First-principles data

Within TASK, an O vacancy near the interface of orthorhombic HfO2(100) on amorphous Al2O3 (5.1 Å into the amorphous Al2O3 from interface 2, at a site bonded to 3 Al) (remark: one site in one model; a lower structure may be missing; the same calculation in HSE06 missed its lab check) is found to have an Et − EV (+2/0, o-HfO2) of 2.73 eV.
an O vacancy with 2 H atoms added near the interface between orthorhombic HfO2(100) and amorphous SiO2 (orthorhombic HfO2 side, distance to interface 1 = 0.3 Å) was studied in HSE06 (remark: one site in one model; a metastable level; this method missed its lab check), where its Et − EV (+2/+1, o-HfO2) equals 4.87 eV and its Et − EV (+1/0, o-HfO2) equals 2.83 eV.